Calculated properties

With DFT-r2SCAN, we obtain for SrCu2 in I4_1/amd a σ_abs/V for a small spherical nanoparticle in water at λ = 400–700 nm of 28 μm²/μm³ and a σ_abs/V for a small spherical nanoparticle in water at λ = 700–1350 nm of 6.1 μm²/μm³.

With DFT-r2SCAN, we obtain for HfZr2Rh in P4/mmm a σ_abs/V for a small spherical nanoparticle in water at λ = 400–700 nm of 16 μm²/μm³ and a σ_abs/V for a small spherical nanoparticle in water at λ = 700–1350 nm of 4.8 μm²/μm³.

Calculations on Sc2WAl3 in P6_3/mmc with DFT-r2SCAN yield a σ_abs/V for a small spherical nanoparticle in water at λ = 400–700 nm of 13 μm²/μm³ and a σ_abs/V for a small spherical nanoparticle in water at λ = 700–1350 nm of 5.1 μm²/μm³.

With DFT-r2SCAN, we obtain for TaNi2Ir in Cmcm a σ_abs/V for a small spherical nanoparticle in water at λ = 400–700 nm of 8.2 μm²/μm³ and a σ_abs/V for a small spherical nanoparticle in water at λ = 700–1350 nm of 2.4 μm²/μm³.

With DFT-r2SCAN, we obtain for CaScCo4 in F-43m a σ_abs/V for a small spherical nanoparticle in water at λ = 400–700 nm of 17 μm²/μm³ and a σ_abs/V for a small spherical nanoparticle in water at λ = 700–1350 nm of 3.9 μm²/μm³.

With DFT-r2SCAN, we obtain for BaCuF6 in R-3m a σ_abs/V for a small spherical nanoparticle in water at λ = 400–700 nm of 11 μm²/μm³ and a σ_abs/V for a small spherical nanoparticle in water at λ = 700–1350 nm of 3.4 μm²/μm³.

Calculations on Zr4InGe7 in I-4m2 with DFT-r2SCAN yield a σ_abs/V for a small spherical nanoparticle in water at λ = 400–700 nm of 9.9 μm²/μm³ and a σ_abs/V for a small spherical nanoparticle in water at λ = 700–1350 nm of 3.4 μm²/μm³.

Calculations on TaNb14Rh in Cmmm with DFT-r2SCAN yield a σ_abs/V for a small spherical nanoparticle in water at λ = 400–700 nm of 13 μm²/μm³ and a σ_abs/V for a small spherical nanoparticle in water at λ = 700–1350 nm of 3.5 μm²/μm³.

With DFT-r2SCAN, we obtain for BaLaAg2 in P4/mmm a σ_abs/V for a small spherical nanoparticle in water at λ = 400–700 nm of 28 μm²/μm³ and a σ_abs/V for a small spherical nanoparticle in water at λ = 700–1350 nm of 11 μm²/μm³.

Calculations on Ba2YReO6 in Fm-3m with DFT-r2SCAN yield a σ_abs/V for a small spherical nanoparticle in water at λ = 400–700 nm of 0.13 μm²/μm³ and a σ_abs/V for a small spherical nanoparticle in water at λ = 700–1350 nm of 0.90 μm²/μm³.

Calculations on Sc2CuSi in Amm2 with DFT-r2SCAN yield a σ_abs/V for a small spherical nanoparticle in water at λ = 400–700 nm of 22 μm²/μm³ and a σ_abs/V for a small spherical nanoparticle in water at λ = 700–1350 nm of 5.8 μm²/μm³.

Calculations on ScRh4 in I4/m with DFT-r2SCAN yield a σ_abs/V for a small spherical nanoparticle in water at λ = 400–700 nm of 7.8 μm²/μm³ and a σ_abs/V for a small spherical nanoparticle in water at λ = 700–1350 nm of 2.3 μm²/μm³.